MACE-MPA-0 (machine-learned potential) predicts that LuTaN2O (space group P4mm) (at 10 gigapascals) has a C44 of 6.11 GPa and a Poisson's ratio (Hill) of 0.399. rMS-RPBEl gives SnVS2Se2 (space group P-3m1) (remark: doubtful: it includes the strain energy of another functional's geometry) an E_f of -0.43 eV/atom. rVV10 predicts that ordered Al0.75In0.25PS3Se (space group P1) has a hole eff. mass (directional harmonic avg.) of 0.947 m_0. r²SCAN+rVV10 predicts that LaRhPdSbAs (space group P4/nmm) (-1.5% biaxial strain in the (001) plane) (remark: doubtful) has an electronic density of states near the Fermi level (within about 0.2 eV) of 0.396 states/eV per atom. SevenNet-l3i5 (machine-learned potential) gives LiBrF6 (space group R-3m) a V/N of 15.6 Å³ per atom. GGA-PBEsol predicts that K2SnHfSe4 (space group P2/m) (P2/m atomic arrangement with 46% mixed pairs) has a V/N of 27.4 Å³ per atom. HISS+SOC gives BaSrZrTaO6 (space group P4/nmm) (remark: doubtful: it includes the strain energy of another functional's geometry) a ΔE relative to the F-43m configuration of -4.080 meV/atom. r²SCAN+D3(BJ) gives Ge2H4O2SSe (space group Pc) (at 4 GPa) a hole eff. mass (directional harmonic avg.) of 1.047 m_0. HISS predicts that ordered ZrS0.2Se1.8 (space group P3m1) (at 1.5 gigapascals) has a calculated lowest direct bandgap of 1.951 eV. r²SCAN+rVV10 predicts that C2H6Hg (space group P21/c) (at 2 gigapascals) (remark: doubtful) has a hole eff. mass (directional harmonic avg.) of 1.820 m_0. HSE06+D3 predicts that C4H12Br4FeAs (space group F-43m) (shear strain of +3% between the [001] and [110] directions) has an average nearest-neighbor distance ⟨dNN⟩ of 1.411 Å, a smallest first-neighbour distance of bromine of 2.342 Å and a longest center-to-vertex distance in the Br coordination polyhedron of 2.347 Å. HSE gives Ge2Sb2Se5 (space group Cm) (uniaxially strained by +1.5% along [100]) (remark: doubtful: the cells may differ in a second way, such as a distortion that only some of them made, so their differences needn't come from the stated change) a calculated lowest direct bandgap of 0.351 eV. r²SCAN gives Cd3Mg2Se3TeS (space group Cm) a calculated lowest direct bandgap of 1.352 eV. HSE gives La2AgGa (space group Fm-3m) (cell parameters taken from La2AgSi) an electronic density of states near the Fermi level (within about 0.2 eV) of 0.727 states/eV per atom, a ⟨vF⟩ of 2.801 10⁵ m/s, an arithmetic mean of the Voigt and Reuss shear moduli of 23.45 GPa, a Hill-averaged Young's modulus of 62.54 GPa, a C11 of 81.99 GPa and a C12 of 52.85 GPa. r²SCAN+D3(BJ)-ATM predicts that ordered CuAl0.5Ga0.5O2 (space group R-3m) has an average electron effective mass of 0.57 m_0. HSE predicts that Tl2LiCrH6 (space group P-3m1) has a calculated band gap of 1.17 eV.